Simulation summary

With DD-PBE0 on HSE06 geometries, we obtain for the C–Zn complex (C_Si–Zn_Si) in c-Si (charge -1, spin 1/2, about Cs symmetry, nucleus: Si with 4 Si at 2.36 to 2.38 Å, 3.9 Å from the atom with the most spin, mean of 2 alike) a Voronoi spin population of the atom of 0.032 electrons.